Computed values

formula; symmetry; functional; nearest neighbours (H–O) [Å]; nearest neighbours (P–O) [Å]; nearest neighbours (V–O) [Å]; nearest neighbours (Li–O) [Å]; nearest neighbours (Cr–O) [Å]
triclinic LiCrV(PO4)2(OH)2; P1, No. 1; r2SCAN+U; 0.98; 1.51; 1.86; 1.90; 1.93